formula & case & method & remark & result \\
\hline
F/Si(110) at a coverage of one F on every top-layer Si atom & etch step (*Si)SiF3 + HF(g) → *SiH + SiF4(g) (HF breaking the last Si-Si back bond; once the site has reacted with 2 F2), 1.25 nm² cell & HSE06-D3(BJ)//r2SCAN+rVV10 with a CCSD(T) cluster correction & not checked against measurements & E$_{ads}$ of the reactant (negative if bound) -0.17 eV \\
amorphous HfO2 with 6.7 F per nm² & etch step *HfF4 + HCl(g) → *HfF4-Cl + H (on 1 O) (HCl splitting its H-Cl bond), at a site where one Hf atom starts bonded to O at 1.96, O at 2.03, O at 2.03, F at 2.16, F at 2.18, F at 2.25, F at 2.43 Å, 1.19 nm² cell & ωB97M-V//r2SCAN+rVV10 & not checked against measurements; one patch of a glass that a learned potential made; one site of one small amorphous model; the surface is metastable, as it has a lower form & reactant adsorption energy before reaction (negative means binding) -0.56 eV \\
(111)B-oriented GaAs with a clean 2×2 surface & reaction Ga(CH3)3(g) → Ga(CH3)2* + CH3* (dissociative adsorption) at two atoms of one trimer (bare As and bare As), 1.66 nm² cell & HSE06-D3(BJ)//r2SCAN+rVV10 & not checked against measurements & reactant adsorption energy (negative if bound) -0.71 eV; energy change from the separated reactants to the product, at the best site located -1.17 eV \\
Cl-passivated Ge(111) & reaction PH3(g) + Cl* → PH2* + HCl(g) (exchange with a surface group; the two bonds swap partners) at a surface Ge atom, 1.25 nm² cell & rev-vdW-DF2//r2SCAN+rVV10 & not checked against measurements & reactant adsorption energy (negative if bound) -0.11 eV; reaction energy from separated reactants to separated products 0.09 eV; reaction energy ΔE, separated reactants → adsorbed products (before desorption) -0.06 eV; energy cost of desorbing the gaseous product from the surface 0.16 eV \\
Cl-covered Si0.5Ge0.5(001)-2×1, strained to the lattice of Si (−2.0%) & reaction GeH4(g) + Cl* → H* + GeH3Cl(g) (exchange with a surface group; the two bonds swap partners) at a surface Si atom, 2.36 nm² cell & RPBE//r2SCAN+rVV10 & not checked against measurements; one random arrangement of the alloy & reactant adsorption energy (negative if bound) 0.12 eV; reaction energy from separated reactants to separated products 0.03 eV; reaction energy ΔE, separated reactants → adsorbed products (before desorption) 1.02 eV; energy cost of desorbing the gaseous product from the surface -0.99 eV \\
hydroxylated rutile SnO2(110), with 4.7 terminal OH and 4.7 bridging OH per nm² & reaction O-H* + SnI4 → O-SnI3* + HI (first ligand exchange), 1.29 nm² cell & HSE06-D3(BJ)//r2SCAN+rVV10 & not checked against measurements; sensitive to the slab's thickness & reactant adsorption energy (negative if bound) -0.90 eV \\
β-Si$_3$N$_4$(0001) at a coverage of 6.0 F nm⁻² plus 6.0 NH nm⁻² & ligand transfer F* + BCl3 → Cl* + BFCl2, which hands Cl to a top Si atom (originally bonded to 3 N and 1 F), 1.50 nm² cell & r2SCAN+rVV10 & not checked against measurements & reactant adsorption energy before reaction (negative means binding) -0.39 eV; reaction energy from the separated reactants to the separated products 0.05 eV; reaction energy before product desorption, relative to the separated reactants -0.25 eV; desorption energy of the gaseous reaction product 0.30 eV \\
hydroxyl-covered α-Al$_2$O$_3$(0001) surface bearing 15.3 bridging OH groups nm⁻² & reaction O-H* + AlMe2(OiPr) → O-AlMe(OiPr)* + CH4 (first ligand exchange), 1.37 nm² cell & RPBE//r2SCAN+rVV10 & not checked against measurements & reactant adsorption energy (negative if bound) -0.61 eV; reaction energy from separated reactants to separated products -1.60 eV; best-site reaction energy including product desorption, from separated reactants to separated products (best of the sites found) -1.90 eV; reaction energy ΔE, separated reactants → adsorbed products (before desorption) -1.53 eV; energy cost of desorbing the gaseous product from the surface -0.07 eV \\